Calculated properties

Lu2TaNbSe8 (space group P2, No. 3) by BEEF-vdW (remark: doubtful) → electron band mass 1.26 m_e
B3P2N (space group P3m1, No. 156) by HSE06 → atomic volume 9.6 Å³ per atom
NaBa4CuC2O10 (space group I-42m) by r²SCAN → lattice parameter a 5.826 Å, unit-cell parameter c 15.42 Å, crystallographic density Dx 5.201 g/cm^3, average nearest-neighbor distance 1.815 Å, shortest O–X distance (X in the first shell) 1.284 Å, d_max from O to its first coordination shell 1.837 Å
HfTiNbGe (space group P4mm, No. 99), fixed HfTiNbSn cell by HSE06 → lowest zone-center optical phonon frequency (negative if imaginary) 105.8 cm-1
Ba2ZrPbO6 (space group Fm-3m) by PBEsol → heat of formation -2.58 eV per atom
CaNbOsGa (space group F-43m, No. 216) by PBEsol (remark: doubtful) → reciprocal of the direction-averaged inverse hole effective mass 0.861 m_e
Al2CO (space group R-3m, No. 166), +1.5% (10-10) biaxial strain by PET-OMat-S (machine-learned potential) → E_strained − E_unstrained 5.427 meV per atom, average in-plane stress (σxx + σyy)/2 (tensile > 0) 5.490 GPa
Na2PbI4 (space group Cmmm, No. 65) by r²SCAN → atomic volume 39.1 Å³ per atom
Al6WO12 (space group R-3), at 4 GPa by PBEsol (remark: without LO-TO splitting) → highest Γ-point phonon frequency 894 cm-1
Ti2Pt2Ni2InAl (space group P-4m2, No. 115), +0.5% strain applied along the [001] axis by SevenNet-0 (machine-learned potential) → atomic volume 15.0 Å³ per atom
AlScIn2N4 (space group I4/mmm), at 8 GPa by HSE06 (remark: without LO-TO splitting) → highest Γ-point phonon frequency 652 cm-1
LiHfPtGa (space group F-43m, No. 216) by HSE06 → calculated direct gap Eg,dir 2.596 eV
CsRbCdZn2O4 (space group Cm, No. 8) by r²SCAN → atomic volume 16.8 Å³ per atom
Ag2AlGaS3Te (space group P1, No. 1) by HSE06 → atomic volume 23.6 Å³ per atom
HfTiSe4 (space group P2/m, No. 10), -1% (100) biaxial strain by rVV10 → calculated E_gap 0.00 eV
CsCl-type MnZn by HSE06 → D(E) averaged from about 0.2 eV below to about 0.2 eV above EF 0.280 states/eV per atom, spin polarisation in the vicinity of the Fermi level -26.43 %, largest on-site spin moment 4.308 μB [experiment: Mn0.50Zn0.50 (alloy, β1, CsCl type, Pm-3m): ordered moment = 3.4 μB (for Mn, canted, total Mn moment, neutron diffraction)]
ZrNi4Cu (space group F-43m, No. 216) by MACE-MPA-0 (machine-learned potential) → speed of sound (longitudinal, polycrystalline) 5.893 km/s, S-wave velocity of the polycrystalline material 3.127 km/s, elastic-constant Debye temperature TD 444.0 K
In2Al (space group C2/m, No. 12), fixed In2Sn cell by PBEsol → lowest zone-center optical phonon frequency (negative if imaginary) 30.96 cm-1
BaCuSi2 (space group R-3m, No. 166) by HSE06 → D(E) averaged from about 0.2 eV below to about 0.2 eV above EF 0.305 states/eV per atom
Au5Cu (space group P-62m, No. 189) by r²SCAN → atomic volume 16.7 Å³ per atom
BaIrPdO6 (space group P312, No. 149), (0001) plane strained biaxially by -2.4%, remaining dimensions unchanged by BLYP → D(E) averaged from about 0.2 eV below to about 0.2 eV above EF 0.337 states/eV per atom, spin polarisation in the vicinity of the Fermi level 12.17 %, largest on-site spin moment 1.313 μB
LiHgSeI (space group R3m) by r²SCAN → electron band mass 0.06 m_e
ScIrFeGa (space group F-43m, No. 216) by PBEsol → heat of formation -0.48 eV per atom
K2CdSnS4 (space group C2, No. 5), +1.6% strain applied along the [010] axis by RS-DDH → calculated E_gap 3.59 eV [experiment: unstrained K2CdSnS4 (monoclinic): band gap = 2.2 eV]